Within ωB97M-V//ωB97X-D3(BJ), gaseous WMe3 (name: trimethyltungsten) (remark: the doublet is spin-contaminated, so the true gap may differ much) is found to have an electronic energy of the doublet relative to the quartet of 0.50 eV.
gaseous W(OH)3 (name: trihydroxotungsten) was studied in ωB97M-V//ωB97X-D3(BJ) (remark: a ground state's spin is unsure), where its electronic energy of the doublet relative to the quartet equals 0.00 eV.
gaseous MoOS⁻ (quartet, anion of: oxosulfidomolybdenum) was studied in ωB97M-V//ωB97X-D3(BJ) (remark: the doublet is spin-contaminated, so the true gap may differ much), where its electronic energy of the doublet relative to the quartet equals 0.50 eV.
Within B2GP-PLYP-D3(BJ)//ωB97X-D3(BJ), gaseous RhCp(thf)⁻ (quartet, in loosely held pieces, anion of: (cyclopentadienyl)(tetrahydrofuran)rhodium) (remark: a ground state's spin is unsure) is found to have an electronic energy of the doublet relative to the quartet of 0.46 eV.
gaseous OsF4⁺ (quartet, cation of: osmium tetrafluoride) was studied in PBE0-D3(BJ)//ωB97X-D3(BJ) (remark: a ground state's spin is unsure), where its electronic energy of the doublet relative to the quartet equals 0.09 eV.
Within r2SCAN-D4//ωB97X-D3(BJ), gaseous TaF2 (name: tantalum difluoride) (remark: the doublet is spin-contaminated, so the true gap may differ much; a ground state's spin is unsure) is found to have an electronic energy of the doublet relative to the quartet of 0.12 eV.
gaseous MoF(OH)⁺ (quartet, cation of: fluoro(hydroxo)molybdenum) was studied in ωB97M-V//ωB97X-D3(BJ) (remark: the doublet is spin-contaminated, so the true gap may differ much), where its electronic energy of the doublet relative to the quartet equals 0.29 eV.
gaseous Mo(CO)(NH3)⁻ (quartet, anion of: ammine(carbonyl)molybdenum) was studied in B2GP-PLYP-D3(BJ)//ωB97X-D3(BJ) (remark: the doublet is spin-contaminated, so the true gap may differ much), where its electronic energy of the doublet relative to the quartet equals 0.14 eV.
Within B2GP-PLYP-D3(BJ)//ωB97X-D3(BJ), gaseous Ru(OAc)2⁺ (quartet, cation of: bis(acetato)ruthenium) is found to have an electronic energy of the doublet relative to the quartet of 0.35 eV.
Within PBE0-D3(BJ)//ωB97X-D3(BJ), gaseous NiS⁺ (quartet, cation of: nickel monosulfide) (remark: the doublet is spin-contaminated, so the true gap may differ much) is found to have an electronic energy of the doublet relative to the quartet of 0.21 eV.
gaseous CoS (name: cobalt monosulfide) was studied in PBE0-D3(BJ)//ωB97X-D3(BJ) (remark: the doublet is spin-contaminated, so the true gap may differ much), where its electronic energy of the doublet relative to the quartet equals 0.54 eV.
Within B2GP-PLYP-D3(BJ)//ωB97X-D3(BJ), gaseous MoCp(OMe)⁺ (quartet, cation of: (cyclopentadienyl)(methoxo)molybdenum) (remark: the doublet is spin-contaminated, so the true gap may differ much) is found to have an electronic energy of the doublet relative to the quartet of 0.49 eV.
gaseous RuCl3 (name: ruthenium trichloride) was studied in PBE0-D3(BJ)//ωB97X-D3(BJ), where its electronic energy of the doublet relative to the quartet equals 0.48 eV and its electronic energy of the sextet relative to the quartet equals 0.31 eV.
Within PBE0-D3(BJ)//ωB97X-D3(BJ), gaseous RuH2Cl2⁺ (quartet, rearranged, cation of: dichlorodihydridoruthenium) is found to have an electronic energy of the doublet relative to the quartet of 0.62 eV.
gaseous RhS2 (name: rhodium disulfide) was studied in B2GP-PLYP-D3(BJ)//ωB97X-D3(BJ) (remark: the doublet is spin-contaminated, so the true gap may differ much; a ground state's spin is unsure; a species has a lower, rearranged form), where its electronic energy of the doublet relative to the quartet equals 0.13 eV.
Within ωB97M-V//ωB97X-D3(BJ), gaseous Co(OMe)⁻ (quartet, anion of: methoxocobalt) (remark: the doublet is spin-contaminated, so the true gap may differ much) is found to have an electronic energy of the doublet relative to the quartet of 0.61 eV.
gaseous MoCpF⁺ (quartet, cation of: (cyclopentadienyl)fluoromolybdenum) was studied in PBE0-D3(BJ)//ωB97X-D3(BJ) (remark: the doublet is spin-contaminated, so the true gap may differ much), where its electronic energy of the doublet relative to the quartet equals 0.35 eV.
Within r2SCAN-D4//ωB97X-D3(BJ), gaseous MoCpH⁺ (quartet, cation of: (cyclopentadienyl)hydridomolybdenum) is found to have an electronic energy of the doublet relative to the quartet of 0.30 eV.
Within B2GP-PLYP-D3(BJ)//ωB97X-D3(BJ), gaseous Rh(EtCp)⁻ (quartet, anion of: (ethylcyclopentadienyl)rhodium) (remark: the doublet is spin-contaminated, so the true gap may differ much) is found to have an electronic energy of the doublet relative to the quartet of 0.37 eV.
gaseous Ta(OMe)⁻ (quartet, anion of: methoxotantalum) was studied in B2GP-PLYP-D3(BJ)//ωB97X-D3(BJ) (remark: the doublet is spin-contaminated, so the true gap may differ much), where its electronic energy of the doublet relative to the quartet equals 0.30 eV.
Within PBE0-D3(BJ)//ωB97X-D3(BJ), gaseous IrMe⁺ (quartet, cation of: methyliridium) (remark: the doublet is spin-contaminated, so the true gap may differ much) is found to have an electronic energy of the doublet relative to the quartet of 0.46 eV.
gaseous Ta(OMe)⁺ (quartet, cation of: methoxotantalum) was studied in B2GP-PLYP-D3(BJ)//ωB97X-D3(BJ) (remark: the doublet is spin-contaminated, so the true gap may differ much; a ground state's spin is unsure), where its electronic energy of the doublet relative to the quartet equals 0.13 eV.
Within B2GP-PLYP-D3(BJ)//ωB97X-D3(BJ), gaseous PdF2⁺ (quartet, cation of: palladium difluoride) (remark: a ground state's spin is unsure) is found to have an electronic energy of the doublet relative to the quartet of 0.14 eV.
gaseous MoCpF2 (name: (cyclopentadienyl)difluoromolybdenum) was studied in B2GP-PLYP-D3(BJ)//ωB97X-D3(BJ) (remark: a ground state's spin is unsure), where its electronic energy of the doublet relative to the quartet equals 0.07 eV.